With GGA-PBEsol, we obtain for As$_{Ru}^{0}$ in MnRu$_2$As (P4/mmm) (32-atom host supercell, chemical potentials taken from the elemental phases) a formation energy E$_f$ of 1.95 eV.

With GGA-PBEsol, we obtain for a (111) slab of Cu$_2$P (thickness ≈ 12 Å, Ir substituted for the outermost Cu) a work function of 5.20 eV.

With SevenNet-l3i5 (machine-learned potential), we obtain for Tl$_3$Sb$_2$AsTe$_6$ (C2/m) a formation energy of -0.21 eV per atom.

Calculations on v$_{Ti}^{0}$ in ZrTiAs$_2$ (R3m) (28-atom host supercell, chemical potentials taken from the elemental phases) with SevenNet-0 (machine-learned potential) yield a formation energy E$_f$ of 1.69 eV.

Calculations on Sc$_4$Cu$_3$Ag$_3$ (Amm2) with AM05 yield an electronic density of states near the Fermi level (within about 0.4 eV) of 0.702 states/eV per atom.

Calculations on the MgCd$_2$S$_2$Te (11$\bar{2}$0) surface (P3m1) (t$_{film}$ = 6.4 Å) with r2SCAN meta-GGA yield an ionization potential (IP) of 5.78 eV.

With SevenNet-0 (machine-learned potential), we obtain for Ga$_{Al}$ in lanthanum aluminate (Imma) (1/12 substitution) a substitution energy of 3.25 eV.

With optB88-vdW, we obtain for Ti$_2$Nb$_3$Ru$_5$ (C2/m) (remark: doubtful: it includes the strain energy of another functional's geometry) a formation energy of -0.44 eV per atom.

Calculations on K$_{i}^{0}$ in potassium tetrafluoromanganate(III) (P2$_1$/c) (24 atoms per supercell) with PBEsol+U yield a net spin magnetisation per cell of 17 μ_B and a maximum site-projected spin moment of 4.385 μ_B.

With r2SCAN meta-GGA, we obtain for Ba substituting for Sr in Sr2IrAuC (P4/mmm) (1 in 12) an electronic density of states near the Fermi level (within about 0.4 eV) of 0.341 states/eV per atom.

Calculations on Mg$_3$ZnLa$_4$Sn$_4$ (C2/m) with r2SCAN meta-GGA yield a transverse wave speed c$_T$ in a polycrystalline solid of 2.449 km s⁻¹ and an elastic Debye temperature θ$_D$ of 265.0 K.

With r2SCAN meta-GGA, we obtain for the PtAu$_3$ (11$\bar{2}$0) surface (R$\bar{3}$m) (t$_{film}$ = 8.5 Å) a ⟨d$_{NN}$⟩ of 2.745 Å, a geometric slab thickness excluding atomic radii of 7.103 Å and a smallest interatomic separation of 2.606 Å.

Calculations on HfNbWC3 (P3m1) with r2SCAN meta-GGA yield an electronic density of states near the Fermi level (within about 0.2 eV) of 0.331 states/eV per atom.

Calculations on Zr$_2$Ni$_2$GaSb (I$\bar{4}$2d) with MACE-MPA-0 (machine-learned potential) yield a V/N of 18.3 Å³/atom.

With PBEsol+SOC, we obtain for TaNbO$_5$ (Cm) an electron effective mass of 0.74 m_0.

With GGA-PBEsol, we obtain for the Ba$_2$Cu$_2$O$_3$ (100) surface (C2/m) (t$_{film}$ = 12.9 Å) a γ$_{surf}$ of 0.52 J/m2.